1. gas-phase reaction Al(CH3CH(CH2)CH3)Cl2 → Al(CH3)Cl2 + CH3CHCH2: RPBE//PBE0-D3(BJ) (remark: not checked against measurements) molar enthalpy of reaction at 298 K 40.4 kJ mol⁻¹
2. the gas-phase ligand exchange SnCl4 + Zn(C2H5)2 → Sn(C2H5)Cl3 + Zn(C2H5)Cl: PW6B95-D3(BJ)//ωB97X-D3(BJ) (remark: not checked against measurements) enthalpy change from reactants to products at 298 K -106.3 kJ mol⁻¹
3. the gas-phase oxidative addition W(CO)5 + HCl → WHCl(CO)5: PBE0-D3(BJ)//ωB97X-D3(BJ) (remark: the same calculation in ωB97M-V missed its lab check on transition metals' reaction enthalpies) enthalpy change from reactants to products at 298 K -94.0 kJ mol⁻¹
4. gas-phase reaction Nb(OEt)5 + H2 → NbH(OEt)4 + EtOH: PBE0-D3(BJ) (remark: not checked against measurements) reaction enthalpy change, ΔH_rxn (298 K) 106.6 kJ mol⁻¹, reaction entropy change at 298 K, 1 bar 60 J/(mol K)
5. the gas-phase reaction Ti(NMe2)3(OEt) → Ti(NMe2)3(OH) + C2H4: PBE0-D3(BJ) (remark: not checked against measurements) reaction enthalpy change, ΔH_rxn (298 K) 79.5 kJ mol⁻¹, reaction entropy change at 298 K, 1 bar 166 J/(mol K)
6. gas-phase reaction Rh(hfac)(CO)2 → Rh(hfac)(CO) + CO, hfac: hexafluoroacetylacetonate: ωB97M-V//PBE0-D3(BJ) (remark: not checked against measurements) molar enthalpy of reaction at 298 K 200.3 kJ mol⁻¹
7. gas-phase ligand exchange Pt(acac)2 + AlCl3 → Pt(acac)Cl + Al(acac)Cl2, acac: acetylacetonate: PW6B95-D3(BJ)//ωB97X-D3(BJ) (remark: not checked against measurements) enthalpy change from reactants to products at 298 K -28.0 kJ mol⁻¹
8. SiH2Cl2 + Si2Cl6 → SiHCl2SiCl3 + SiHCl3 (silylation, gas phase): PBE0-D3(BJ)//ωB97X-D3(BJ) (remark: not checked against measurements) enthalpy change from reactants to products at 298 K 1.2 kJ mol⁻¹